First-principles data

At the r²SCAN level, the fcc Ir(111) / Si-terminated fluorite CoSi2(111) junction (listed from the bottom up, matched at 13:7 surface cells, strained by up to 0.7%, each crystal's close-packed rows turned from the last one's by 5°) (remark: an idealized interface) shows a bottom Ir net Bader charge per unit interface area of -6.6 e/nm² and a net Bader charge per unit area of the upper CoSi2 of 6.6 e/nm². According to r²SCAN, the Ir(111)/VSi2(0001) (fcc/C40) heterointerface (bottom layer first, 3 lower to 1 upper surface cells, strain at most 2%, close-packed rows parallel) (remark: an idealized interface) has a bottom Ir net Bader charge per unit interface area of -8.8 e/nm² and a net Bader charge per unit area of the upper VSi2 of 8.8 e/nm². At the r²SCAN level, the fcc Ir(111) / C54 TiSi2(001) junction (listed from the bottom up, matched at 3:1 surface cells, strained by up to 0.7%, close-packed rows parallel, with a the shortest axis and c the longest) (remark: an idealized interface) shows a bottom Ir net Bader charge per unit interface area of -9.1 e/nm² and a net Bader charge per unit area of the upper TiSi2 of 9.1 e/nm². At the r²SCAN level, the fcc iridium (111) junction with a 4-atomic-plane rock-salt ZrN(001) liner (stacking sequence from the bottom, 5:3:5 surface-cell match, coherency strain at most 1.8%, relative azimuthal rotation of close-packed rows between neighbours 14° then 14°, untwinned leads of identical orientation) (remark: an idealized interface) shows a bottom Ir net Bader charge per unit interface area of -5.7 e/nm², a Bader charge per area on the ZrN (positive = electron deficit) of 11.4 e/nm² and a net Bader charge per unit area of the upper Ir of -5.7 e/nm². At the r²SCAN level, the Ir/TiN/Ir trilayer of fcc Ir(111) and N-terminated rock-salt TiN(111), 7 atomic planes thick (bottom-to-top order, 16:13:16 commensurate interface supercell (surface cells per layer), max. strain 0.5%, layer-to-layer twist of close-packed rows 14°, then 14°, top electrode twinned with respect to the bottom one) (remark: an idealized interface; a lower structure may exist) shows a bottom Ir net Bader charge per unit interface area of 3.3 e/nm², a Bader charge per area on the TiN (positive = electron deficit) of -6.5 e/nm² and a net Bader charge per unit area of the upper Ir of 3.2 e/nm². According to r²SCAN, the fcc Ir(111) / 4 atomic planes of fcc Al(111) / fcc Ir(111) junction (listed from the bottom up, strained by up to 2.5%, close-packed rows parallel, the two leads twinned) (remark: an idealized interface; a layer is distorted or partly rebuilt) has a bottom Ir net Bader charge per unit interface area of -18.7 e/nm², a σ_Bader(Al) of 37.4 e/nm² and a net Bader charge per unit area of the upper Ir of -18.7 e/nm². According to r²SCAN, the fcc Ir(111) / 1 atomic plane of bcc Ta(110) / fcc Ir(111) junction (stacking sequence from the bottom, 6:5:6 surface-cell match, coherency strain at most 0.9%, relative azimuthal rotation of close-packed rows between neighbours 19° then 19°, untwinned leads of identical orientation) (remark: an idealized interface) has a bottom Ir net Bader charge per unit interface area of -6.9 e/nm², a σ_Bader(Ta) of 13.8 e/nm² and a net Bader charge per unit area of the upper Ir of -6.9 e/nm². According to r²SCAN, the Ir/TaN/Ir trilayer of fcc Ir(111) and Ta-terminated rock-salt TaN(111), 11 atomic planes thick (bottom-to-top order, 4:3:4 commensurate interface supercell (surface cells per layer), max. strain 0.7%, layer-to-layer twist of close-packed rows 30°, then 30°, top electrode twinned with respect to the bottom one) (remark: an idealized interface) has a bottom Ir net Bader charge per unit interface area of -7.6 e/nm², a Bader charge per area on the TaN (positive = electron deficit) of 15.2 e/nm² and a net Bader charge per unit area of the upper Ir of -7.6 e/nm². At the r²SCAN level, fcc Ir(111) / ≈10 Å melt-quenched a-Ta2N / fcc Ir(111) (minimum-energy sample among 3 small ones, layers listed bottom up, close-packed directions aligned, leads in twin orientation) (remark: a learned potential made the glass) shows a bottom Ir net Bader charge per unit interface area of -7.0 e/nm², a Bader charge per area on the Ta2N (positive = electron deficit) of 13.8 e/nm² and a net Bader charge per unit area of the upper Ir of -6.8 e/nm². At the r²SCAN level, the fcc Ir(111)–fcc Ir(111) contact with a bcc Nb(110) interlayer 4 monolayers thick (stacking sequence from the bottom, 6:5:6 surface-cell match, coherency strain at most 0.8%, relative azimuthal rotation of close-packed rows between neighbours 19° then 19°, untwinned leads of identical orientation) (remark: an idealized interface) shows a bottom Ir net Bader charge per unit interface area of -6.2 e/nm², a σ_Bader(Nb) of 12.5 e/nm² and a net Bader charge per unit area of the upper Ir of -6.2 e/nm².